Computed values

Calculations on cubic zirconia(111) deposited on aluminum nitride (0001)A with r2SCAN+rVV10 with HSE06 band edges yield a valence-band edge of ZrO2 above that of AlN of -0.895 eV and a conduction-band edge of ZrO2 above that of AlN of -1.54 eV.

With r2SCAN+rVV10, we obtain for rhombohedral alumina(01-12) on lead telluride (110), fit 3 a work of interfacial separation of 0.594 J m⁻², a shortest distance across the interface of 2.57 angstrom and an interface dipole (ID) of 0.244 eV.

Calculations on the (01-15) surface of ZrTa2C2 [R-3m] with r2SCAN yield a work function Φ of 4.1 eV.

With r2SCAN, we obtain for Ir2YSi2 [I4/mmm] an energy released on reaction with solid magnesium of 0.06 eV per Mg atom and a relative mass increase Δm/m_0 for the first Mg uptake step of 9.2 %.

With r2SCAN, we obtain for Ti3GaC [Cmcm] a net magnetic moment μ of 0.0 μ_B/atom.

With r2SCAN+rVV10 with HSE06 band edges, we obtain for potassium zinc fluoride (110) deposited on germanium(110), fit 2 a valence-band edge of KZnF3 above that of Ge of -4.71 eV and a conduction-band edge of KZnF3 above that of Ge of 0.993 eV.

With r2SCAN+rVV10, we obtain for lithium oxide (111) on Mg2PN3(100) a work of interfacial separation of 1.01 J m⁻², a shortest distance across the interface of 1.93 angstrom and an interface dipole (ID) of -1.39 eV.

Calculations on Cu3Al(100) on monoclinic hafnium oxide (10-1) with r2SCAN+rVV10 yield a shortest distance across the interface of 1.83 angstrom and an interface dipole (ID) of 1.17 eV.